Calculations on TiRh2Ag2S6 in C2/m with DFT (r2SCAN) yield an electron mass (along b) of 0.55 m_e, an electron mass (at 8° from the normal to the ab plane) of 1.4 m_e and an electron mass (at 8° from a) of 2.8 m_e.
With DFT (r2SCAN), we obtain for K5AsO4F2 in Amm2 an electron mass (along b) of 0.54 m_e, an electron mass (along a) of 0.56 m_e and an electron mass (along c) of 0.56 m_e.
With DFT (r2SCAN), we obtain for TiAl3Mg2S8 in R-3m an electron mass (in the ab plane) of 2.7 m_e and an electron mass (along c) of 0.88 m_e.
With r2SCAN+rVV10, we obtain for Au2KCs3H6 in P-3m1 an electron mass (in the ab plane) of 1.9 m_e and an electron mass (along c) of 1.2 m_e.
Calculations on C7H8ClNO3S in Cc with r2SCAN+rVV10 yield an electron mass (at 17° from the normal to the ab plane) of 2.4 m_e, an electron mass (at 17° from a) of 3.5 m_e and an electron mass (along b) of 44 m_e.
Calculations on C4H10ClNO in P-1 with r2SCAN+rVV10 yield an electron mass (at 9° from [01−1]) of 0.76 m_e, an electron mass (at 18° from a) of 1.4 m_e and an electron mass (at 9° from [111]) of 10 m_e.
With r2SCAN+rVV10, we obtain for AuCl3 in P2_1/c an electron mass (at 7° from a) of 1.3 m_e, an electron mass (at 7° from the normal to the ab plane) of 4.9 m_e and an electron mass (along b) of 7.3 m_e.
With DFT (r2SCAN), we obtain for OsK2RbO4 in I-4m2 an electron mass (in the ab plane) of 10 m_e and an electron mass (along c) of 26 m_e.
With r2SCAN+rVV10, we obtain for SnNpCl5 in P2_1/m an electron mass (along b) of 0.98 m_e and an electron mass (along a) of 1.8 m_e.
Calculations on MoLiKO4 in Cc with DFT (r2SCAN) yield an electron mass (at 7° from c) of 6.0 m_e, an electron mass (at 7° from the normal to the bc plane) of 15 m_e and an electron mass (along b) of 16 m_e.
Calculations on ReNd3O7 in Cmcm with DFT (r2SCAN) yield an electron mass (along b) of 1.5 m_e and an electron mass (along a) of 20 m_e.
Calculations on YZnInTe3 in P21/m with r2SCAN+rVV10 yield an electron mass (along b) of 0.17 m_e, an electron mass (at 3° from c) of 0.19 m_e and an electron mass (at 3° from the normal to the bc plane) of 4.4 m_e.
Calculations on C4H7NO4 in C2/c with r2SCAN+rVV10 yield an electron mass (at 3° from c) of 1.9 m_e, an electron mass (along b) of 2.8 m_e and an electron mass (at 3° from the normal to the bc plane) of 37 m_e.
Calculations on Cs3Bi2ScS6 in C2/m with r2SCAN+rVV10 yield an electron mass (at 2° from a) of 0.38 m_e, an electron mass (along b) of 0.42 m_e and an electron mass (at 2° from the normal to the ab plane) of 3.5 m_e.
Calculations on AlInMgTe4 in I-4 with r2SCAN+rVV10 yield an electron mass (in the ab plane) of 0.44 m_e and an electron mass (along c) of 0.54 m_e.
With r2SCAN+rVV10, we obtain for CeBr4 in C2/m an electron mass (along b) of 27 m_e.
With r2SCAN+U+rVV10, we obtain for TlCaMnCl5 in C2/c an electron mass (at 16° from the normal to the ab plane) of 0.89 m_e, an electron mass (at 16° from a) of 1.7 m_e and an electron mass (along b) of 5.5 m_e.
With r2SCAN+rVV10, we obtain for UCaK2Se4 in P2/m an electron mass (along b) of 2.1 m_e and an electron mass (along a) of 2.6 m_e.
Calculations on YK3Sb2Te6 in C2/m with r2SCAN+rVV10 yield an electron mass (along b) of 0.30 m_e, an electron mass (along a) of 0.32 m_e and an electron mass (normal to the ab plane) of 5.4 m_e.
Calculations on MnNa2GeF6 in R3 with r2SCAN+U yield an electron mass (in the ab plane) of 0.86 m_e and an electron mass (along c) of 1.1 m_e.
With DFT (r2SCAN), we obtain for Zn4MnSe5 in R3m an electron mass (in the ab plane) of 0.15 m_e and an electron mass (along c) of 0.19 m_e.
Calculations on NH4AsO2 in P2_1/c with r2SCAN+rVV10 yield an electron mass (along b) of 0.60 m_e, an electron mass (along a) of 1.6 m_e and an electron mass (normal to the ab plane) of 4.2 m_e.
Calculations on K2NaIBr6 in P-1 with r2SCAN+rVV10 yield an electron mass (at 12° from [110]) of 0.87 m_e, an electron mass (at 8° from [1−1−1]) of 5.3 m_e and an electron mass (at 25° from the normal to the bc plane) of 27 m_e.
With DFT (r2SCAN), we obtain for Rb4SiO4 in P-1 an electron mass (at 13° from the normal to the bc plane) of 0.45 m_e, an electron mass (at 12° from b) of 0.47 m_e and an electron mass (at 9° from the normal to the ab plane) of 0.48 m_e.
Calculations on CaSrBa2Te4 in P2/m with r2SCAN+rVV10 yield an electron mass (along [10−1]) of 0.36 m_e, an electron mass (at 2° from [101]) of 0.42 m_e and an electron mass (along b) of 0.43 m_e.
With r2SCAN+rVV10, we obtain for C13H9FO3 in P-1 an electron mass (at 13° from [1−10]) of 3.1 m_e, an electron mass (at 9° from [110]) of 5.9 m_e and an electron mass (at 8° from the normal to the ab plane) of 36 m_e.
With r2SCAN+rVV10, we obtain for C8H6Cl2CuN2 in C2/m an electron mass (along b) of 9.1 m_e.
Calculations on CsSrCrF6 in Imma with r2SCAN+U yield an electron mass (along a) of 0.83 m_e and an electron mass (along c) of 32 m_e.
Calculations on K2Mg2Nb4O13 in C2/m with DFT (r2SCAN) yield an electron mass (along b) of 0.87 m_e.
With DFT (r2SCAN), we obtain for EuCO3 in Pnma an electron mass (along a) of 1.0 m_e, an electron mass (along b) of 1.1 m_e and an electron mass (along c) of 1.2 m_e.
With DFT (r2SCAN), we obtain for UK2O4 in Pbam an electron mass (along c) of 5.8 m_e and an electron mass (along a) of 50 m_e.
Calculations on CdMgS2 in Cm with DFT (r2SCAN) yield an electron mass (along b) of 0.24 m_e, an electron mass (at 2° from c) of 0.25 m_e and an electron mass (at 2° from the normal to the bc plane) of 0.26 m_e.